DFT results

amorphous HfO2 with 6.7 OH groups/nm², surface Hf atom (bonded to 6 O, and to N of the adsorbate; 1.4 Å below the adsorbate-free surface's top heavy atom) beside intact adsorbed Ta(NMe2)5, coverage 0.84 per nm² by r²SCAN ΔSCF on r²SCAN+rVV10 geometries (remark: its lab check passed, but had no case like this; one small patch, and a learned potential made the glass; a bond of the surface opens; less sure for a transition metal in a compound) -> ΔBE(Hf 4f7/2) vs. the substrate peak 0.54 eV, ΔBE_initial(Hf 4f7/2) vs. substrate peak 0.47 eV, final-state contribution to the Hf 4f7/2 core-level shift relative to the substrate peak 0.07 eV